{"formula": "rhombohedral BaBiO3", "sg": "R-3, #148", "case": "Se substitutional on Bi (site 2 of 2), 1/6 substitution", "xc": "r2SCAN", "substitution energy [eV]": 1.30}
{"formula": "In6Ga2PtO8", "sg": "Fm-3m", "case": "Hg substituting for In, 1 in 12", "xc": "PBEsol", "substitution energy [eV]": 2.80}
{"formula": "tetragonal SrZnSb2", "sg": "P4/nmm, #129", "case": "Ca substitutional on Sr, 1/8 substitution", "xc": "r²SCAN+SOC", "remark": "doubtful: it includes the strain energy of another functional's geometry", "substitution energy [eV]": 0.33}
{"formula": "orthorhombic MnSe", "sg": "Pmm2, #25", "case": "Ag substitutional on Mn (7-fold site), 1/12 substitution", "xc": "r2SCAN", "substitution energy [eV]": 1.59}
{"formula": "kyanite (Al2SiO5)", "case": "Ir substitutional on Al (site 1 of 4), 1/8 substitution", "xc": "vdW-DF2", "remark": "doubtful: it includes the strain energy of another functional's geometry", "substitution energy [eV]": 7.85}
{"formula": "InNbO4", "sg": "P2/c", "case": "Ir substituting for Nb, 1 in 4", "xc": "optB88-vdW", "remark": "doubtful: it includes the strain energy of another functional's geometry", "substitution energy [eV]": 8.39}
{"formula": "orthorhombic MgScAg2F7", "sg": "Imm2, #44", "case": "O substitutional on F (site 1 of 6), 1/28 substitution", "xc": "r2SCAN", "substitution energy [eV]": 3.54}
{"formula": "orthorhombic Rb2Cu2STe", "sg": "Amm2, #38", "case": "As substitutional on S, 1/6 substitution", "xc": "SOGGA", "remark": "doubtful: it includes the strain energy of another functional's geometry", "substitution energy [eV]": 2.29}
{"formula": "Sn2Ge4Te7", "sg": "R-3m", "case": "Si substituting for Ge (site 2 of 2), 1 in 16", "xc": "MACE-MPA-0 (machine-learned potential)", "remark": "doubtful: it includes the strain energy of another functional's geometry", "substitution energy [eV]": 0.57}
{"formula": "tetragonal Zr3TiRh4", "sg": "P4/mmm, #123", "case": "Na substitutional on Zr (12-fold site), 1/12 substitution", "xc": "MACE-MPA-0 (machine-learned potential)", "substitution energy [eV]": 1.49}
{"formula": "Cu2Sb2S5", "case": "Ti substitutional on Sb in a sheet, 1/8 substitution", "xc": "PET-MAD-S 1.6 (machine-learned potential)", "remark": "doubtful: the cells may differ in a second way, such as a distortion that only some of them made, so their differences needn't come from the stated change", "substitution energy [eV]": -4.14}
{"formula": "orthorhombic ZnSiN2", "case": "Nb substitutional on Si, 1/8 substitution", "xc": "PBEsol", "substitution energy [eV]": 2.95}
{"formula": "NbO-type MoN", "case": "O substitutional on N, 1/12 substitution", "xc": "MS-B86bl", "remark": "doubtful: it includes the strain energy of another functional's geometry", "substitution energy [eV]": -2.50}
{"formula": "triclinic Pb2Sn4SSe5", "sg": "P1, #1", "case": "I substitutional on Se (site 3 of 5), 1/10 substitution", "xc": "PBEsol", "substitution energy [eV]": 0.56}
{"formula": "A15 Mo3Ge", "case": "Au substitutional on Mo, 1/24 substitution", "xc": "PBEsol", "substitution energy [eV]": 2.52}
{"formula": "hexagonal Mg6YAg4", "sg": "P-6m2, #187", "case": "Mn substitutional on Mg (13-fold site), 1/18 substitution", "xc": "LDA", "remark": "doubtful: it includes the strain energy of another functional's geometry", "substitution energy [eV]": 1.99}
{"formula": "monoclinic Sn3Ge3Si2", "sg": "Pm, #6", "case": "P substitutional on Sn (next to 2 Ge, 1 Si and 1 Sn), 1/12 substitution", "xc": "PBEsol", "substitution energy [eV]": -0.03}
{"formula": "LaCu3O4", "sg": "Pm-3n", "case": "Ag substituting for Cu, 1 in 12", "xc": "PBEsol", "substitution energy [eV]": 0.52}
{"formula": "RhPt6Au", "sg": "P4/mmm", "case": "Zn substituting for Au, 1 in 4", "xc": "PBEsol", "substitution energy [eV]": -1.51}
{"formula": "Ga4PAs2Sb", "sg": "Pm", "case": "Si substituting for As (site 1 of 2), 1 in 8", "xc": "PET-OMat-S (machine-learned potential)", "substitution energy [eV]": 0.96}
{"formula": "tetragonal ZnGa2SiAs4", "sg": "I-42m, #121", "case": "Cd substitutional on Ga, 1/10 substitution", "xc": "PBEsol", "substitution energy [eV]": 1.13}
{"formula": "orthorhombic BaCoGa4", "sg": "Pmma, #51", "case": "Au substitutional on Co, 1/4 substitution", "xc": "HSE06", "substitution energy [eV]": -0.60}
{"formula": "rhombohedral IrCo7Si8", "sg": "R3, #146", "case": "Mn substitutional on Co (site 3 of 3), 1/14 substitution", "xc": "BEEF-vdW", "remark": "doubtful: it includes the strain energy of another functional's geometry", "substitution energy [eV]": 0.50}
{"formula": "triclinic Li4TeO5", "sg": "P-1, #2", "case": "S substitutional on O (site 5 of 5), 1/20 substitution", "xc": "SevenNet-l3i5+D3(BJ) (machine-learned potential)", "substitution energy [eV]": 3.05}